Q: What does CCSD(T) with measured sublimation enthalpies give for the reaction 6 MoOCl3(g) → Mo(s) + 4 MoOCl4(g) + MoO2Cl2(g)?
A: The enthalpy of reaction at 298 K is -0.01 eV.

Task: estimate the CCSD(T) with measured sublimation enthalpies result for the reaction Ru(C6H6)(tmm)(g) + 11/2 O2(g) → Ru(s) + C6H6(g) + 4 CO2(g) + 3 H2O(g) (tmm: trimethylenemethane).
Answer: enthalpy of reaction at 298 K -26.07 eV

Q: What does ωB97M-V with measured sublimation enthalpies give for the reaction Ir(C2H4)2Cp(g) + 5/2 H2(g) → Ir(s) + 9/2 C2H4(g) (remark: this method missed its lab check)?
A: The enthalpy of reaction at 298 K is -0.01 eV.

Task: estimate the ωB97M(2) with measured sublimation enthalpies result for the reaction Rh(acac)(cod)(g) + 25/2 H2(g) → Rh(s) + 2 CO(g) + 11 CH4(g) (acac: acetylacetonate, cod: 1,5-cyclooctadiene) (remark: the same calculation in ωB97M-V missed its lab check).
Answer: enthalpy of reaction at 298 K -8.19 eV